Calculated properties

Within r2SCAN+rVV10, Lu3ScS2Cl4 in P3m1 is found to have a net spin moment of 0.00 μ_B/atom. Within r2SCAN+rVV10, Nb4C2PBr2 in R3m is found to have a net spin moment of 0.00 μ_B/atom. InGa2Se3 in Cm, no. 8 was studied in r2SCAN meta-GGA, where its net spin moment equals 0.00 μ_B/atom. La2O2S in Amm2 was studied in r2SCAN meta-GGA, where its net spin moment equals 0.00 μ_B/atom. Within r2SCAN meta-GGA, NaSb(BO3)2 in R-3c is found to have a net spin moment of 0.00 μ_B/atom. Li3Mg4Ge4 in P-43m, no. 215 was studied in r2SCAN meta-GGA, where its net spin moment equals 0.00 μ_B/atom. Within r2SCAN+rVV10, KLuCdPo3 in Cmcm is found to have a net spin moment of 0.00 μ_B/atom. Within r2SCAN+rVV10, Rb2PdI2Br4 in I4/mmm is found to have a net spin moment of 0.00 μ_B/atom. Within r2SCAN+rVV10, KCdAs in P4/nmm, no. 129 is found to have a net spin moment of 0.00 μ_B/atom. Within r2SCAN meta-GGA, Li7NbTe2 in P4/nmm, no. 129 is found to have a net spin moment of 0.00 μ_B/atom. KAuTe2 in C2/m, no. 12 was studied in r2SCAN+rVV10, where its net spin moment equals 0.00 μ_B/atom. V3PtO in Pm-3m, no. 221 was studied in r2SCAN meta-GGA, where its net spin moment equals 0.00 μ_B/atom. PdSe2 in Pa-3 was studied in r2SCAN+rVV10, where its net spin moment equals 0.00 μ_B/atom. Ra3Pd2Hg4 in P-62m, no. 189 was studied in r2SCAN meta-GGA, where its net spin moment equals 0.00 μ_B/atom. ZnGa2GeO6 in R3, no. 146 was studied in HSE06 hybrid DFT, where its net spin moment equals 0.00 μ_B/atom. Li6AsN in R-3m, no. 166 was studied in DFT (PBEsol), where its net spin moment equals 0.00 μ_B/atom.